First-principles data

bare Ru(0001) slab, reaction [C4H9S]* + Ru(chd)(CO)3 → [C4H9S]Ru(chd)(CO)2* + CO (Ru(chd)(CO)3 = tricarbonyl(1,3-cyclohexadiene)ruthenium) at a full inhibitor layer of butanethiol (bound by BuSH → C4H9S* + ½ H2; 5.7 per nm²), less one molecule per cell,, 1.57 nm² cell, gas at 10 Pa by transition-state theory on optB88-vdW//r2SCAN+rVV10 (remark: not checked against measurements; from a constrained structure, not a true saddle; the final products' energy is unknown; the top may be a constrained point on the way into the layer; with estimated vibrations) => lg(r_net / s⁻¹) per site, competing pathways excluded, T = 150 °C -39.7, lg(r_net / s⁻¹) per site, competing pathways excluded, T = 250 °C -32.5, lg(r_net / s⁻¹) per site, competing pathways excluded, T = 350 °C -27.6
aqueous oxidation of the Si-Si bond of Si(SiH3)(OH)2-SiH3 (a cluster model of silicon) by peracetic acid with HF, 3 further explicit waters, etchant at 1 mol/L, its parts already together, an alternative to the lowest path found, multistep oxidation by ωB97M-V/SMD//B3LYP-D4 (remark: this method missed its lab check) => Gibbs energy of activation at 25 °C taken as the largest increase from the reactants or any preceding minimum 79.7 kJ mol⁻¹
atomic H adsorbed on Al/Sc-terminated Al3Sc(111) precovered with 16.4 Al per nm², 1.16 nm² cell by rev-vdW-DF2 (remark: the surface itself rearranges) => net charge of the adsorbed species by Bader analysis -0.69 e, change in work function due to adsorption 0.22 eV, highest-frequency harmonic mode of the adsorbate 1761 1/cm
interstitial O in amorphous InGaZnO4, at a site where it rests at charge 0 as a peroxide ion, with O bonded to Ga at 1.99 Å, Zn at 2.06 Å, In at 2.30 Å, and O bonded to Zn at 1.99 Å, Zn at 2.20 Å by DFT-r2SCAN (remark: a learned potential made the glass; not checked against measurements, and a related check on crystals missed; a single hole may be bound too weakly; one site in one model; the holes would rather be in the valence band) => effective U of the defect 0.47 eV
Si(100)-(2×1), with one OH and one H on each dimer, and every OH on the same side of the row, C atom (in C6H10; bonded to 2 H and 2 C; one of 2 alike) of reacted 3-hexyne (inserted into a surface Si-Si bond), coverage 0.85 per nm² by r2SCAN ΔSCF on r2SCAN+rVV10 geometries (remark: other products may be lower) => C 1s core-electron binding energy (CEBE) from the adsorbate-free substrate's vacuum level on a scale anchored to one measured line 289.33 eV
I adatom on a freestanding h-BN monolayer by dielectric-dependent range-separated hybrid r2SCAN (remark: the conduction band edge is a weakly bound state; such values missed their lab check) => donor ionization energy (+1/0) 6.97 eV, E_c − ε(0/−1) 3.72 eV
bare Mo(110), reaction [C6H5N]H* + Mo(NtBu)2(NMe2)2 → [C6H5N]Mo(NtBu)2(NMe2)* + HNMe2 (Mo(NtBu)2(NMe2)2 = bis(tert-butylimido)bis(dimethylamido)molybdenum) at a full inhibitor layer of aniline (bound by aniline → C6H6N* + ½ H2; 2.6 per nm²), 1.54 nm² cell, gas at 10 Pa by transition-state theory on optB88-vdW//r2SCAN+rVV10 (remark: not checked against measurements; from a constrained structure, not a true saddle; with estimated vibrations) => lg(r_net / s⁻¹) per site, competing pathways excluded, T = 150 °C -12.8, lg(r_net / s⁻¹) per site, competing pathways excluded, T = 250 °C -11.6, lg(r_net / s⁻¹) per site, competing pathways excluded, T = 350 °C -10.7
baddeleyite-type hafnium dioxide, Li_i defect, in its lowest form at each charge by DFT-r2SCAN (remark: not checked against measurements) => lowest of the three principal elastic dipole components, charge +1, Fermi level pinned to the VBM (positive = lattice dilation) -2.6 eV, intermediate principal value of the force dipole tensor (elastic dipole, positive for dilation of the crystal) in the +1 charge state, E_F at the valence band top 2.7 eV, P_max(q = +1, E_F = E_VBM), largest eigenvalue of the elastic dipole tensor (positive = expansion) 7.9 eV